DFT results

Task: estimate the PBEsol result for Co3Ir (space group P-6m2).
Answer: calculated bandgap 0.00 eV

Q: What does rVV10 give for In₃AlPSb₃ (space group Amm2, no. 38)?
A: The mean atomic volume is 32.7 Å³/atom.